compound	case	functional	remark	piezoelectric stress coefficient e33 [C m⁻²]	piezoelectric stress coefficient e31 [C m⁻²]	piezoelectric stress coefficient e15 [C m⁻²]	e31,f [C m⁻²]
wurtzite Ga0.75Sc0.25N with Al on 50% of the cation sites	stress-free, one quasi-random Al24Sc12Ga12N48 cell, single domain	HSE	not checked against measurements	1.98	-0.63	-0.27	-1.59